Simulation summary

hybrid DFT (HSE06) predicts that N on S's site in PtS2 (R-3m) has an E(0/-) - E_VBM of 1.41 eV and an E_CBM - E(0/-) of 0.35 eV.
r2SCAN with HSE06 band edges predicts that P vacancy in zinc-blende AlP (F-43m) has an E(0/-) - E_VBM of 1.93 eV and an E_CBM - E(0/-) of 0.36 eV.
hybrid DFT (HSE06) predicts that a Se vacancy in ordered MgSe0.8S0.2 (Immm, #71) (on the 4j site with fractional coordinates 0.5, 0, 0.3) (remark: further charges may be stable) has an E(2+/+) - E_VBM of 1.99 eV, an E_CBM - E(2+/+) of 0.71 eV, an E(+/0) - E_VBM of 2.13 eV and an E_CBM - E(+/0) of 0.56 eV.
hybrid DFT (HSE06) gives F vacancy in AgSbF6 (Ia-3) an E(+/0) - E_VBM of 1.76 eV, an E_CBM - E(+/0) of 1.97 eV, an E(0/-) - E_VBM of 2.13 eV and an E_CBM - E(0/-) of 1.60 eV.
hybrid DFT (HSE06) gives a vacancy–Ca defect pair (V_Al–Ca_Al) in 2H-AlN (remark: Ca_Al–v_Al(-4) may not be converged; Ca_Al–v_Al can rearrange into a lower defect) an E(3-/4-) - E_VBM of 3.19 eV and an E_CBM - E(3-/4-) of 2.40 eV.
r2SCAN with HSE06 band edges gives a Ca-on-Ti antisite in perovskite CaTiO3 (Pnma, #62) (remark: further charges may be stable; By its imaginary polar vibration the perfect crystal would distort at 0 K, and these numbers are for the undistorted form) an E(-/2-) - E_VBM of 0.90 eV and an E_CBM - E(-/2-) of 3.03 eV.
PBE0 gives Al on Zr's site next to La on Zr's site in HfZrO4 (Pc) (an ordered alloy) (remark: the host may rearrange around Al_Zr–La_Zr(0)) an E(0/2-) - E_VBM of 1.97 eV.
hybrid DFT (HSE06) predicts that O vacancy in Mg2GeO4 (Imma) (site 8i at 0.22 0.25 0.0) (remark: further charges may be stable) has an E(2+/0) - E_VBM of 3.23 eV and an E_CBM - E(2+/0) of 1.70 eV.
r2SCAN with HSE06 band edges predicts that a Dy-for-Sc substitution in ScWN3 (P2_1/m, #11) (remark: 4f levels left out) has an E(+/0) - E_VBM of 0.04 eV and an E_CBM - E(+/0) of 2.55 eV.
hybrid DFT (HSE06) predicts that interstitial Si in SiSe2 (P21/c) has an E(-/2-) - E_VBM of 2.83 eV and an E_CBM - E(-/2-) of 0.26 eV.
hybrid DFT (HSE06) predicts that an oxygen–indium divacancy (V_O–V_In) in InGaZnO4 (P2/m, #10) (ordered alloy phase) (remark: the host may rearrange around v_In–v_O(+2); a lower state of v_In–v_O(+2) may be missing) has an E(2+/0) - E_VBM of 0.83 eV and an E_CBM - E(2+/0) of 2.15 eV.
hybrid DFT (HSE06) gives As on Si's site in CsSi(P2O7)F (P21) an E(+/-) - E_VBM of 3.31 eV, an E_CBM - E(+/-) of 3.96 eV, an E(-/2-) - E_VBM of 6.35 eV and an E_CBM - E(-/2-) of 0.92 eV.
r2SCAN with HSE06 band edges gives a K-on-Cu antisite in KBi2CuS4 (Cmc2_1, #36) an E(+/0) - E_VBM of 0.26 eV and an E_CBM - E(+/0) of 1.24 eV.
r2SCAN with HSE06 band edges predicts that a Li-for-Cd substitution in tetragonal Cu2CdGeSe4 has an E(0/-) - E_VBM of 0.05 eV and an E_CBM - E(0/-) of 0.80 eV.
hybrid DFT (HSE06) gives a C-for-O substitution in baddeleyite-type TiO2 (P2_1/c, #14) (at (0.05, 0.74, 0.54) on a 4e lattice site) an E(4+/3+) - E_VBM of 2.57 eV, an E_CBM - E(4+/3+) of 1.27 eV, an E(0/2-) - E_VBM of 2.64 eV and an E_CBM - E(0/2-) of 1.20 eV.
hybrid DFT (HSE06) predicts that F on O's site in Ga3AlO6 (P-1) (site 2i at 0.23 0.33 0.39) (remark: further charges may be stable) has an E(+/0) - E_VBM of 4.59 eV and an E_CBM - E(+/0) of 0.04 eV.